First-principles data

Compound, Space group, Method, Remark, Result
CaLaPdAg, F-43m, HSE06, without LO-TO splitting, highest optical phonon frequency at Γ 174 1/cm
Cs4Au2BiSb, Amm2, PBEsol, -, calculated minimum vertical band gap 1.104 eV
CaEr2S3, P-3m1, PET-OMat-S (machine-learned potential), -, elastic stiffness constant C44 65.93 GPa; isotropic Poisson ratio (VRH) 0.276; vL (polycrystal) 4.718 km s⁻¹; transverse elastic wave velocity in the polycrystal 2.626 km s⁻¹; elastic Debye temperature θD 314.6 K
MgIn3, Pm-3m, AM05, -, density of states within about 0.2 eV of the Fermi energy 0.396 states/eV per atom